Computed values

[HSE03] La2LuScO6 (P3m1, No. 156) (remark: doubtful: it includes the strain energy of another functional's geometry): mixing energy relative to LaLuO3 and LaScO3 in the P3m1 structure = 4.943 meV per atom